DFT results

1. amorphous Al2O3 with 7.2 OH per nm², Mo(CO)6 adsorbed on a full inhibitor layer of acetic acid (bound by AcOH + OH* → C2H3O2* + H2O; 5.4 per nm²), less one molecule per cell,, 1.11 nm² cell: transition-state theory on HSE06-D3(BJ)//r2SCAN+rVV10 (remark: not checked against measurements; one patch of a glass that a learned potential made; the reference layer relaxed to a lower form; the slab has a lower form; with estimated vibrations) Arrhenius Ea for molecular desorption at 250 °C 0.63 eV, base-10 logarithm of the rate constant for desorption of the intact molecule in s⁻¹ at 150 °C 8.9, base-10 logarithm of the rate constant for desorption of the intact molecule in s⁻¹ at 250 °C 10.4, base-10 logarithm of the rate constant for desorption of the intact molecule in s⁻¹ at 350 °C 11.3